DFT-r2SCAN gives Cr3Zn3C [Fd-3m] an atomic volume of 12 Å3/atom.